Calculated properties

| crystal | symmetry | case | functional | remark | result |
|---|---|---|---|---|---|
| monoclinic Dy(H2PO2)3 | C2/m | - | HSE | 4f levels left out | calculated band gap energy Eg of the free-standing monolayer 6.55 eV |
| orthorhombic IrF4 | Fdd2 | (110) surface, terminated by a half-occupied layer of F, with a half-occupied layer of F and F beneath | r²SCAN | - | specific surface energy 0.61 J m⁻² |
| monoclinic HfO2 | P21/c | F on O's site next to In on Hf's site | r²SCAN | - | pairing energy for F_O^{+} + In_Hf^{-} → (F_O-In_Hf)^{0} (energy released on pairing) 0.52 eV; pairing energy for F_O^{-} + In_Hf^{-} → (F_O-In_Hf)^{2-} (energy released on pairing) 1.06 eV |
| MgGeAs2 | I-42d | Sb on Ge's site | r2SCAN with HSE06 band edges | - | donor level (+/0) above Ev 1.23 eV; donor level (+/0) below Ec 0.28 eV |
| tetragonal Sr3AlHO4 | I4/mcm | (100) surface, Sr-terminated, with 2 O beneath | r²SCAN | The ionisation energy lies outside the usual range, so it may be wrong; The electron affinity lies outside the usual range, so it may be wrong | tensile surface stress τ averaged over in-plane directions 0.6 N/m |
| cubic CaY2O4 | Fd-3m | (311) surface, terminated by a half-occupied layer of Y, with 3 O beneath | r²SCAN | - | occupied surface-state energy relative to the VBM 1.20 eV; energy separation of unfilled surface states below the conduction-band bottom 1.69 eV; tensile surface stress τ averaged over in-plane directions 0.6 N/m |
| rhombohedral ScIn(BO3)2 | R-3 | Be substituting for B | r2SCAN with HSE06 band edges | further charges may be stable | acceptor level (0/−) above Ev 1.46 eV; acceptor level (0/−) below Ec 4.51 eV |
| cubic diamond (C) | - | As–O complex (As_C–O_C) | HSE | shallow levels aren't counted | max. stable charge state 2 e |